Within PBEsol on HSE06 geometries, Ti on Hf's site next to a vacancy of O in monoclinic HfO2 in P21/c (charge +1, spin 1/2, on the O site with 3 Hf at a mean 2.08 Å, about C1 symmetry, nucleus: Hf with 7 O at 2.06 to 2.27 Å, 3.32 Å from the atom with the most spin) is found to have an atomic spin population (Voronoi partitioning) of 0.005 electrons. Within PBEsol on HSE06 geometries, substitutional Cu in diamond cubic Si in Fd-3m (charge -2, spin 1/2, about Cs symmetry, nucleus: Cu with 4 Si at 2.27 to 2.31 Å, part of the defect, 2.31 Å from the atom with the most spin) is found to have an atomic spin population (Voronoi partitioning) of 0.181 electrons. Within HSE06, P on Si's site next to interstitial O in β-Si3N4 in P63/m (charge 0, spin 1/2, about Cs symmetry, nucleus: Si with 4 N at 1.72 to 1.73 Å, 1.72 Å from the atom with the most spin, mean of 2 alike) is found to have an atomic spin population (Voronoi partitioning) of 0.010 electrons, a s-orbital spin population in the atom's PAW sphere of -0.004 electrons, an integrated p spin density inside the atomic PAW sphere of -0.006 electrons and an integrated d spin density inside the atomic PAW sphere of 0.009 electrons. A missing Si atom in zincblende SiGe (an ordered alloy, charge +1, spin 1/2, about C3v symmetry, nucleus: Ge with 3 Si at 2.40 to 2.42 Å, 3.78 Å from the atom with the most spin, mean of 3 alike) was studied in r²SCAN on HSE06 geometries (remark: sensitive to the k-mesh), where its atomic spin population (Voronoi partitioning) equals 0.046 electrons.